OH-terminated α-cristobalite SiO2(101) bearing 4.9 single Si–OH groups per square nanometer, N atom (in C12H34HfN4; bonded to H, 2 C and Hf; donating an H bond to O; N-C 1.48 Å, N-Hf 2.30 Å) of reacted Hf(NEtMe)4 (turned into C12H34HfN4 (with H2 from the slab, on O)), coverage 0.61 per nm² by PBEsol ΔSCF on r2SCAN+rVV10 geometries (remark: not checked against measurements; other products may be lower) → binding-energy offset of the N 1s photoemission line from that of N bonded to one Hf and 2 C in Hf(NMeEt)4 gas 2.21 eV